Computed values

Calculations on the (110) face of monoclinic Rb2TiO4H2 [No. 15] with DFT (r2SCAN) yield a surface energy of 0.28 J/m².

With DFT (r2SCAN), we obtain for the (001) surface of BaBeHF3 [Pnma] a surface energy of 0.42 J/m².

Calculations on the (001) face of monoclinic TaHf5C4 [No. 12] with DFT (r2SCAN) yield a surface energy of 2.22 J/m².

Calculations on the (101) face of tetragonal Bi8Ag7CsF32 [No. 139] with DFT-PBEsol yield a surface energy of 0.29 J/m².

Calculations on the (130) face of orthorhombic PdRb2Cs2Te2Cl2 [No. 65] with r²SCAN+rVV10 yield a surface energy of 0.37 J/m².

Calculations on the (11-1) face of monoclinic Sr3NaSbO6 [No. 5] with DFT (r2SCAN) (remark: perhaps lowered by a distortion) yield a surface energy of 0.51 J/m².

With DFT-PBEsol, we obtain for the (0001) face of hexagonal Cu5S3 [No. 194] a surface energy of 0.10 J/m².

Calculations on the (151) face of orthorhombic Cr5B6 [No. 65] with DFT (r2SCAN) yield a surface energy of 2.76 J/m².

With DFT (r2SCAN), we obtain for the (113) face of tetragonal Sn16PbCd7Mg8P32 [No. 81] (remark: may be polar) a surface energy of 0.76 J/m².

With DFT (r2SCAN), we obtain for the (10-11) face of rhombohedral Ca4Ga6O14 [No. 160] (remark: may be polar) a surface energy of 1.24 J/m².

With DFT (r2SCAN), we obtain for the (105) face of tetragonal CoFe4 [No. 139] a surface energy of 2.66 J/m².

Calculations on the (111) face of orthorhombic CuNiSb2 [No. 58] (treated as non-magnetic) with DFT (r2SCAN) yield a surface energy of 0.63 J/m².